Computed values

## CoNiIr4 (P4/mmm, #123)
MACE-MPA-0 (machine-learned potential) results
remark: without LO-TO splitting
highest-frequency Γ mode without LO–TO splitting: 231 cm^-1